Computed values

With HISS, we obtain for a substitutional nitrogen impurity (N_O) in low-density (4.75 g cm⁻³) amorphous InGaZnO4 (at an O site originally bonded to Ga at 1.82 Å, In at 2.15 Å, In at 2.16 Å) (remark: a learned potential made the glass; not checked against measurements, and a related check on crystals missed; one site in one model) a transition level below conduction band (+1/-1) of 1.67 eV and a transition level above valence band (+1/-1) of 1.88 eV.